Simulation summary

Task: estimate the PET-MAD-S 1.6 (machine-learned potential) result for Zr2Sn (P4/nmm) (on the lattice of Zr2Ge).
Answer: arithmetic mean of the Voigt and Reuss shear moduli 30.23 GPa, Hill-averaged Young's modulus 85.15 GPa, elastic constant C11 164.0 GPa, elastic constant C12 158.8 GPa, elastic constant C13 118.1 GPa and elastic constant C33 293.0 GPa

Q: What does PET-MAD-S 1.6 (machine-learned potential) give for hcp Cu?
A: The arithmetic mean of the Voigt and Reuss shear moduli is 48.73 GPa, the Hill-averaged Young's modulus is 130.8 GPa, the E − E_fcc is 10.66 meV/atom, the Poisson's ratio νH in the Hill approximation is 0.342, the polycrystalline P-wave velocity is 4.692 km s⁻¹ and the polycrystalline shear wave velocity is 2.300 km s⁻¹.
In experiments on Cu (A1 (fcc), Fm-3m), the Poisson's ratio is 0.343. In experiments on Cu (Fm-3m), the shear modulus is 48.3 GPa (293 K, isotropic aggregate), the longitudinal speed of sound is 4660 m/s, or 4.66 km/s (ultrasonic) and the transverse speed of sound is 2.27 km/s (approximate). In experiments on Cu (fcc, Fm-3m), the Young's modulus is 117 GPa.

Task: estimate the MACE-MPA-0 (machine-learned potential) result for Ba2SrInO (barium strontium indium oxide) (#123).
Answer: arithmetic mean of the Voigt and Reuss shear moduli 21.17 GPa, Hill-averaged Young's modulus 52.64 GPa, elastic constant C11 54.20 GPa, elastic constant C12 17.78 GPa, elastic constant C13 25.99 GPa and elastic constant C33 62.63 GPa

Task: estimate the PET-MAD-S 1.6+D3(BJ) (machine-learned potential) result for MgCdHgSe3 (magnesium cadmium mercury selenide) (#20).
Answer: arithmetic mean of the Voigt and Reuss shear moduli 14.55 GPa, Hill-averaged Young's modulus 39.66 GPa, Poisson's ratio νH in the Hill approximation 0.363, polycrystalline P-wave velocity 3.437 km s⁻¹, polycrystalline shear wave velocity 1.594 km s⁻¹ and Debye temperature (elastic) 176.5 K

Q: What does PET-OMat-S (machine-learned potential) give for Ag2NaGeSi (#107)?
A: The arithmetic mean of the Voigt and Reuss shear moduli is 16.12 GPa, the Hill-averaged Young's modulus is 43.94 GPa, the elastic constant C11 is 86.08 GPa, the elastic constant C12 is 19.57 GPa, the elastic constant C13 is 47.09 GPa and the elastic constant C33 is 91.39 GPa.

Task: estimate the GGA-PBEsol result for HgBeSiSe4 (#82) (with the lattice vectors of BeHgGeSe4).
Answer: arithmetic mean of the Voigt and Reuss shear moduli 23.80 GPa, Hill-averaged Young's modulus 59.51 GPa, elastic constant C11 60.32 GPa, elastic constant C12 25.23 GPa and elastic constant C13 31.58 GPa

Q: What does MACE-MPA-0 (machine-learned potential) give for LiAgGa2Se4 (I-4)?
A: The arithmetic mean of the Voigt and Reuss shear moduli is 16.56 GPa, the Hill-averaged Young's modulus is 43.39 GPa, the elastic constant C11 is 52.86 GPa, the elastic constant C12 is 29.04 GPa, the elastic constant C13 is 32.32 GPa and the elastic constant C33 is 49.94 GPa.

Task: estimate the SevenNet-0 (machine-learned potential) result for RuPtGeSi (#6) (remark: doubtful: it relaxed to a cell whose proportions differ from the given one's by over 8%).
Answer: arithmetic mean of the Voigt and Reuss shear moduli 27.86 GPa, Hill-averaged Young's modulus 77.60 GPa, Poisson's ratio νH in the Hill approximation 0.393, polycrystalline P-wave velocity 3.849 km s⁻¹, polycrystalline shear wave velocity 1.617 km s⁻¹ and Debye temperature (elastic) 218.6 K

Q: What does MACE-MPA-0 (machine-learned potential) give for CoNiAs (Pnma)?
A: The arithmetic mean of the Voigt and Reuss shear moduli is 34.80 GPa, the Hill-averaged Young's modulus is 98.12 GPa, the structural energy difference relative to the P-62m form is -41.06 meV/atom, the Poisson's ratio νH in the Hill approximation is 0.410, the polycrystalline P-wave velocity is 5.133 km s⁻¹ and the polycrystalline shear wave velocity is 2.007 km s⁻¹.

Task: estimate the PET-MAD-S 1.6 (machine-learned potential) result for ScPd6Si2 (scandium palladium silicide) (#189).
Answer: arithmetic mean of the Voigt and Reuss shear moduli 35.54 GPa, Hill-averaged Young's modulus 98.91 GPa, elastic constant C11 207.1 GPa, elastic constant C12 165.6 GPa, elastic constant C13 124.9 GPa and elastic constant C33 160.0 GPa

Q: What does PET-OMat-S (machine-learned potential) give for the Ni-Ag-Cu compound NiAg2Cu4 (#160)?
A: The arithmetic mean of the Voigt and Reuss shear moduli is 39.30 GPa, the Hill-averaged Young's modulus is 106.9 GPa, the elastic constant C11 is 200.7 GPa, the elastic constant C12 is 104.0 GPa, the elastic constant C13 is 83.27 GPa and the elastic constant C33 is 203.9 GPa.

Q: What does SevenNet-l3i5 (machine-learned potential) give for Ru4Au5 (I4/mmm)?
A: The arithmetic mean of the Voigt and Reuss shear moduli is 27.90 GPa, the Hill-averaged Young's modulus is 79.14 GPa, the elastic constant C11 is 180.9 GPa, the elastic constant C12 is 143.1 GPa, the elastic constant C13 is 149.1 GPa and the elastic constant C33 is 218.0 GPa.

Q: What does PET-OMat-S (machine-learned potential) give for Cd2Be5S7 (cadmium beryllium sulfide) (#160)?
A: The arithmetic mean of the Voigt and Reuss shear moduli is 40.04 GPa, the Hill-averaged Young's modulus is 101.8 GPa, the elastic constant C11 is 120.1 GPa, the elastic constant C12 is 43.26 GPa, the elastic constant C13 is 41.64 GPa and the elastic constant C33 is 184.9 GPa.

Q: What does PET-OMat-S (machine-learned potential) give for CoPd4Ni2Cu (P4mm)?
A: The arithmetic mean of the Voigt and Reuss shear moduli is 64.12 GPa, the Hill-averaged Young's modulus is 170.2 GPa, the elastic constant C11 is 256.9 GPa, the elastic constant C12 is 93.23 GPa, the elastic constant C13 is 144.0 GPa and the elastic constant C33 is 201.6 GPa.

Task: estimate the SevenNet-l3i5 (machine-learned potential) result for Ba2Mg2Sb2O (I4/mmm).
Answer: arithmetic mean of the Voigt and Reuss shear moduli 19.23 GPa, Hill-averaged Young's modulus 50.10 GPa, elastic constant C11 73.51 GPa, elastic constant C12 46.93 GPa, elastic constant C13 26.60 GPa and elastic constant C33 50.30 GPa

Task: estimate the rVV10 result for C6H17PN2O5 (P-1) (remark: doubtful: the cell isn't fully relaxed).
Answer: arithmetic mean of the Voigt and Reuss shear moduli 8.70 GPa, Hill-averaged Young's modulus 22.89 GPa and Poisson's ratio νH in the Hill approximation 0.316

Q: What does PET-OMat-S (machine-learned potential) give for InAu2Sb (indium gold antimonide) (#11)?
A: The arithmetic mean of the Voigt and Reuss shear moduli is 18.21 GPa, the Hill-averaged Young's modulus is 50.35 GPa, the Poisson's ratio νH in the Hill approximation is 0.383, the polycrystalline P-wave velocity is 2.879 km s⁻¹, the polycrystalline shear wave velocity is 1.255 km s⁻¹ and the Debye temperature (elastic) is 149.2 K.

Task: estimate the PET-OMAD-S (machine-learned potential) result for Cs2ZnS2 (Ibam).
Answer: arithmetic mean of the Voigt and Reuss shear moduli 8.13 GPa, Hill-averaged Young's modulus 21.67 GPa, Poisson's ratio νH in the Hill approximation 0.333, polycrystalline P-wave velocity 2.765 km s⁻¹, polycrystalline shear wave velocity 1.383 km s⁻¹ and Debye temperature (elastic) 147.2 K

Task: estimate the PET-OMAD-S (machine-learned potential) result for ordered Mg0.25Zn0.75Se (#9).
Answer: arithmetic mean of the Voigt and Reuss shear moduli 22.32 GPa, Hill-averaged Young's modulus 59.20 GPa, highest zone-center phonon frequency of the computed cell 300.9 cm-1, configurational energy relative to the ordered Cm structure containing 42% unlike pairs -1.337 meV/atom, Poisson's ratio νH in the Hill approximation 0.326 and polycrystalline P-wave velocity 4.254 km s⁻¹

Task: estimate the PET-MAD-S 1.6 (machine-learned potential) result for ordered Al0.625Ga0.375Sb0.5As0.5 (#8).
Answer: arithmetic mean of the Voigt and Reuss shear moduli 31.91 GPa, Hill-averaged Young's modulus 80.95 GPa, Poisson's ratio νH in the Hill approximation 0.268, Vickers hardness HV from an empirical formula 4.819 GPa, polycrystalline P-wave velocity 4.763 km s⁻¹ and polycrystalline shear wave velocity 2.680 km s⁻¹

Q: What does SevenNet-0 (machine-learned potential) give for the Sc-Au-Zn-In compound Sc3Au2Zn2In2 (#8)?
A: The arithmetic mean of the Voigt and Reuss shear moduli is 15.81 GPa, the Hill-averaged Young's modulus is 44.48 GPa, the Poisson's ratio νH in the Hill approximation is 0.406, the polycrystalline P-wave velocity is 3.482 km s⁻¹, the polycrystalline shear wave velocity is 1.383 km s⁻¹ and the Debye temperature (elastic) is 172.3 K.

Q: What does PET-MAD-S 1.6+D3(BJ) (machine-learned potential) give for Rb2CuAuC4 (P4/mmm)?
A: The arithmetic mean of the Voigt and Reuss shear moduli is 16.15 GPa, the Hill-averaged Young's modulus is 42.09 GPa, the elastic constant C11 is 29.06 GPa, the elastic constant C12 is 17.95 GPa, the elastic constant C13 is -1.20 GPa and the elastic constant C33 is 354.1 GPa.

Task: estimate the SevenNet-0+D3(BJ) (machine-learned potential) result for C26H10N4Se4 (P-1).
Answer: arithmetic mean of the Voigt and Reuss shear moduli 5.07 GPa, Hill-averaged Young's modulus 13.20 GPa and Poisson's ratio νH in the Hill approximation 0.302

Task: estimate the PET-OMat-S (machine-learned potential) result for Ti2Si (I4/mcm).
Answer: arithmetic mean of the Voigt and Reuss shear moduli 95.94 GPa, Hill-averaged Young's modulus 234.5 GPa, elastic constant C11 239.5 GPa, elastic constant C12 103.9 GPa, elastic constant C13 78.18 GPa and elastic constant C33 266.4 GPa

Task: estimate the SevenNet-0 (machine-learned potential) result for HgLi2GeS3Se (#1) (P1 site ordering, fraction of unlike pairs = 50%).
Answer: arithmetic mean of the Voigt and Reuss shear moduli 12.61 GPa, Hill-averaged Young's modulus 33.00 GPa, highest zone-center phonon frequency of the computed cell 384.2 cm-1, energy difference ΔE with respect to the Cm ordered configuration 6.147 meV/atom, Poisson's ratio νH in the Hill approximation 0.309 and polycrystalline P-wave velocity 3.303 km s⁻¹

Q: What does r²SCAN give for ordered Mg0.5Cd0.5Se (#123)?
A: The arithmetic mean of the Voigt and Reuss shear moduli is 38.66 GPa, the Hill-averaged Young's modulus is 97.66 GPa, the elastic constant C11 is 120.5 GPa, the elastic constant C12 is 43.13 GPa, the elastic constant C13 is 42.47 GPa and the elastic constant C33 is 121.3 GPa.

Q: What does MACE-MPA-0 (machine-learned potential) give for Sr2Ag2NiO2Se2 (I4/mmm)?
A: The arithmetic mean of the Voigt and Reuss shear moduli is 26.13 GPa, the Hill-averaged Young's modulus is 64.82 GPa, the elastic constant C11 is 93.08 GPa, the elastic constant C12 is 38.21 GPa, the elastic constant C13 is 24.41 GPa and the elastic constant C33 is 45.07 GPa.

Q: What does PET-OMat-S (machine-learned potential) give for the Rh-Zn-Pt-Bi compound Rh2ZnPtBi8 (#139)?
A: The arithmetic mean of the Voigt and Reuss shear moduli is 18.38 GPa, the Hill-averaged Young's modulus is 50.38 GPa, the elastic constant C11 is 109.3 GPa, the elastic constant C12 is 44.92 GPa, the elastic constant C13 is 43.52 GPa and the elastic constant C33 is 100.6 GPa.

Q: What does PET-OMat-S (machine-learned potential) give for Rb2TeCl4I2 (#87)?
A: The arithmetic mean of the Voigt and Reuss shear moduli is 3.24 GPa, the Hill-averaged Young's modulus is 8.12 GPa, the elastic constant C11 is 9.45 GPa, the elastic constant C12 is 1.97 GPa, the elastic constant C13 is 4.07 GPa and the elastic constant C33 is 11.46 GPa.

Task: estimate the GGA-PBEsol result for NaCdI3 (sodium cadmium iodide) (#148).
Answer: arithmetic mean of the Voigt and Reuss shear moduli 6.23 GPa, Hill-averaged Young's modulus 16.88 GPa, elastic constant C11 29.47 GPa, elastic constant C12 16.45 GPa and elastic constant C13 14.31 GPa

Q: What does MACE-MPA-0 (machine-learned potential) give for the La-Ru-Ga compound La2RuGa10 (#139)?
A: The arithmetic mean of the Voigt and Reuss shear moduli is 22.98 GPa, the Hill-averaged Young's modulus is 61.76 GPa, the elastic constant C11 is 107.3 GPa, the elastic constant C12 is 39.36 GPa, the elastic constant C13 is 48.41 GPa and the elastic constant C33 is 105.9 GPa.

Task: estimate the MACE-MPA-0 (machine-learned potential) result for LuTaSe4 (lutetium tantalum selenide) (#13).
Answer: arithmetic mean of the Voigt and Reuss shear moduli 12.96 GPa, Hill-averaged Young's modulus 35.95 GPa, Poisson's ratio νH in the Hill approximation 0.387, polycrystalline P-wave velocity 3.032 km s⁻¹, polycrystalline shear wave velocity 1.303 km s⁻¹ and Debye temperature (elastic) 151.2 K